According to HSE06 ΔSCF on r2SCAN+rVV10 geometries, a C atom (in a molecule with no bond to the surface; bonded to 3 H and O) of intact adsorbed Hf(MeCp)2Me(OMe) on (101) face of alpha-cristobalite SiO₂ carrying 4.9 hydroxyls per square nanometre as single silanols (coverage 0.61 per nm²) (remark: its lab check passed, but had no case like this) has a C 1s BE (vs. E_vac of the adsorbate-free surface, one-point calibration to experiment) of 291.55 eV.